Computed values

ScFe(001) slab (I4/mcm, No. 140)
functional: DFT-PBEsol
work function: 3.5 eV

CaAl$_2$O$_4$ (R-3m, No. 166)
functional: DFT (r2SCAN)
theoretical least direct gap: 3.17 eV

MgC (P2$_1$/m, No. 11)
functional: r²SCAN+rVV10
magnetic moment: 0.0 μB per atom

KCaGd$_4$YO$_5$Cl$_6$ (P3, No. 143)
functional: DFT (r2SCAN)
remark: the magnetic order is undecided
largest atomic moment: 6.88 μB
magnetisation: 0.00 T
lead of parallel spins over the best other order: -19 meV per magnetic atom

TmFePd$_6$ (Fm-3m, No. 225), double counting: fixed, bands: pbesol, kelvin: 600
functional: PBEsol+DMFT at 600 K with a fixed double counting
remark: 4f levels left out; 4f moments left out
magnetic ions' share of the states at the poorer edge of the gap by DMFT, taken as 0 if there is no gap or a wide band sets it: 0.00 %
mean lasting moment of the Fe atoms by DMFT: 3.10 μB

La$_6$Co$_5$GeC$_5$ (Pmmm, No. 47)
functional: DFT (r2SCAN)
theoretical band gap: 0.0 eV

GeAs$_2$S$_5$ (P2$_1$/c, No. 14)
functional: r²SCAN+rVV10
volume: 24 Å³ per atom

TiWSi (Fddd, No. 70)
functional: DFT (r2SCAN)
theoretical band gap: 0.0 eV

CrVF$_7$ (P-1, No. 2)
functional: r²SCAN+U+rVV10
theoretical band gap: 1.3 eV

Ag$_5$S$_3$ (P2$_1$, No. 4)
functional: r²SCAN+rVV10
formation energy: -0.1 eV per atom

Al2W3N6 (P63/mcm)
functional: DFT (r2SCAN)
density: 10.71 g/cm³
energy above competing phases: -36 meV/atom
cohesive energy: 6.41 eV/atom

MnCrF$_7$ (P2$_1$/c, No. 14)
functional: r²SCAN+U+rVV10
remark: the magnetic order is undecided
largest atomic moment: 2.39 μB
magnetisation: 0.00 T
lead of parallel spins over the best other order: -3 meV per magnetic atom